Simulation summary

crystal	space group	case	method	calculated energy gap [eV]
Ir2Ni2Cu2AlGa5	I4mm	at 4 GPa	SCAN+rVV10	0.0